[LDA] PbN3Cl (P21/m), neutral N vacancy (site 3 of 3), 40-atom cell, from the pure elements (remark: doubtful: it includes the strain energy of another functional's geometry): formation energy = 0.86 eV
[r2SCAN] rock salt PbPo, neutral antisite Pb on the Po sublattice, 32-atom cell: mean outward shift of the defect site's first shell of neighbours = -0.016 Å, largest shift of a host atom = 0.016 Å